We ran r2SCAN on a neutral Sb vacancy defect (Vac_Sb) in Sc₄SbS₂ in P2₁/m, monoclinic (28-atom cell) and found that its average nearest-neighbor outward relaxation at the defect site is -0.147 angstrom and its maximum change in position of a host atom is 0.358 angstrom.

We ran r2SCAN on a neutral Ag vacancy defect (Vac_Ag) (site 1 of 2) in Ag₃Au₁₂Pd in P4/mmm, tetragonal (32-atom cell) and found that its average nearest-neighbor outward relaxation at the defect site is -0.045 angstrom and its maximum change in position of a host atom is 0.070 angstrom.

When a neutral Al vacancy defect (Vac_Al) (site 2 of 3) in Al₆Ni₃Co₂Ru in I4mm, tetragonal (24-atom cell) is calculated with r2SCAN, the average nearest-neighbor outward relaxation at the defect site is -0.026 angstrom and the maximum change in position of a host atom is 0.094 angstrom.

When a neutral Ni vacancy defect (Vac_Ni) (site 4 of 4) in Ni₄Pt₂FeMn in Pmm2, orthorhombic (32-atom cell) is calculated with r2SCAN, the average nearest-neighbor outward relaxation at the defect site is -0.018 angstrom and the maximum change in position of a host atom is 0.055 angstrom.

We ran PBEsol on neutral P on the Cu site (P_Cu) in Zn₂Cu₂Eu₃P₄ in P-3m1, trigonal (33-atom cell) and found that its average nearest-neighbor outward relaxation at the defect site is 0.155 angstrom and its maximum change in position of a host atom is 0.155 angstrom.

We ran r2SCAN on a neutral La vacancy in La2NiIn10 in I4/mmm (26-atom cell) and found that its average nearest-neighbor outward relaxation at the defect site is -0.011 angstrom and its maximum change in position of a host atom is 0.117 angstrom.

We ran r2SCAN on neutral Si on the Ge site (Si_Ge) in SnGe₄SiN₈ in F-43m, cubic (28-atom cell) and found that its average nearest-neighbor outward relaxation at the defect site is -0.067 angstrom and its maximum change in position of a host atom is 0.078 angstrom.

When a neutral S vacancy defect (Vac_S) (site 3 of 6) in PtSnS₃Te in Cm, monoclinic (24-atom cell) is calculated with r2SCAN+D3(BJ), the average nearest-neighbor outward relaxation at the defect site is 0.009 angstrom and the maximum change in position of a host atom is 0.700 angstrom.